Calculated properties

- PmH₂Br in P3̄m1: r2SCAN+rVV10 hole effective mass mh* in the (001) plane 0.19 mₑ